Computed values

Compound, Space group, Case, Theory, Remark, Result
YFe4Si2, P42/mnm, "(100) surface, 3.5 Å film", r²SCAN, doubtful, surface formation energy 2.17 J/m^2
(110)-oriented Ta5Mo3 surface, #123, 9.1 Å slab, MACE-MPA-0 (machine-learned potential), -, surface formation energy 2.63 J/m^2
MgPt2Al, P4/mmm, -, r²SCAN, -, formation energy -1.03 eV atom⁻¹
Ba3Sn2O7, I4/mmm, "Bi substituting for Sn, 1 in 4", N12-SX, -, calculated electronic gap between occupied and empty levels 0.000 eV